AlGaIn2N4 [Fmm2]; PBE; volume: 13 Å³ per atom